Computed values

We ran GGA-PBEsol on a neutral O vacancy in rutile GeO2 (P42/mnm) (24-atom cell, Ge-rich) and found that its formation energy is 2.04 eV. We ran LAK on neutral antisite sulfur on the antimony sublattice in ullmannite nickel antimonide sulfide (24-atom supercell, referenced to the pure elements) (remark: doubtful: it includes the strain energy of another functional's geometry) and found that its formation energy is 0.14 eV. When a neutral vacant sodium site (site 2 of 2) in sodium zinc telluride (Na₂Zn₃Te₄) (P-43m, cubic) (36-atom supercell, referenced to the pure elements) is calculated with PET-OMat-S (machine-learned potential), the formation energy is 1.47 eV. We ran PET-OMAD-S (machine-learned potential) on a neutral lithium interstitial defect in B₄AlNSb₄ (Cm, monoclinic) (30-atom supercell, referenced to the pure elements) and found that its formation energy is 0.43 eV. When neutral interstitial carbon in hafnium niobium tungsten carbide (HfNbW₂C₃) (R3m, rhombohedral) (28-atom supercell, referenced to the pure elements) is calculated with r²SCAN, the formation energy is -0.21 eV. We ran GGA-PBEsol on a neutral vacant oxygen site (next to 3 Cd and 1 Zn) in magnesium cadmium zinc oxide (MgCd₃Zn₄O₈) (P3m1, trigonal) (32-atom supercell, referenced to the pure elements) and found that its formation energy is 2.17 eV. When neutral interstitial molybdenum in 2H-molybdenum(IV) sulfide (P6₃/mmc, hexagonal) (24-atom supercell, S-rich conditions) is calculated with LDA (remark: doubtful: it includes the strain energy of another functional's geometry), the formation energy is 5.07 eV. We ran rev-vdW-DF2 on a neutral vacant tellurium site (next to 3 Mo) in molybdenum tantalum telluride (MoTaTe₄) (P-6m2, hexagonal) (24-atom supercell, referenced to the pure elements) and found that its formation energy is 3.11 eV. We ran GGA-PBEsol on neutral antisite phosphorus on the gallium sublattice in Al₅GaP₃As₃ (P3m1, trigonal) (48-atom supercell, referenced to the pure elements) and found that its formation energy is 2.34 eV. We ran optB88-vdW on a neutral W vacancy in WTiO4 (P-421m) (24-atom cell, from the pure elements) (remark: doubtful: it includes the strain energy of another functional's geometry) and found that its formation energy is 1.15 eV. When a neutral fluorine interstitial defect in gallium aluminum phosphide (Ga₃AlP₄) (P-4m2, tetragonal) (32-atom supercell, referenced to the pure elements) is calculated with r²SCAN (remark: doubtful: it includes the strain energy of another functional's geometry), the formation energy is -1.94 eV. We ran GGA-PBE on a neutral Au-on-Se antisite (4-fold site) in a sheet of AuInSe2 (36-atom cell, from the pure elements) and found that its formation energy is 2.08 eV. We ran GGA-PBE on a neutral Cu interstitial in GeSi2C2Sn (P3m1) (24-atom cell, from the pure elements) (remark: doubtful: it includes the strain energy of another functional's geometry) and found that its formation energy is 2.47 eV. When a neutral O vacancy (next to 1 Ge, 1 Si and 1 Sn) in SnGe2SiO8 (Cmm2) (24-atom cell, from the pure elements) is calculated with LDA (remark: doubtful: it includes the strain energy of another functional's geometry), the formation energy is 4.24 eV. We ran PET-OMat-S (machine-learned potential) on a neutral W-on-Se antisite (site 2 of 4) in NbW3Se8 (P-6m2) (36-atom cell, from the pure elements) (remark: doubtful: it includes the strain energy of another functional's geometry) and found that its formation energy is 5.21 eV. We ran GGA-PBEsol on a neutral hydrogen interstitial defect in wurtzite zinc(II) oxide (P6₃mc, hexagonal) (36-atom supercell, Zn-rich conditions) and found that its formation energy is 1.01 eV.